First-principles data

compound	system	method	remark	quadrupole interaction constant C_Q of the ⁷¹Ga nucleus [MHz]
InGaZnO₄ in the amorphous state	Ga atom (bonded to 4 O and 1 H; to 4 O without the defect; 2.14 Å from the defect) at interstitial H (charge -1; as H on metal; nearest metals In at 1.9 Å, Zn at 2.1 Å, Ga at 2.1 Å, Zn at 2.3 Å and In at 3.1 Å)	LAK on r²SCAN geometries	such values missed their lab check; a learned potential made the glass; usually not the lowest form at this charge	18.5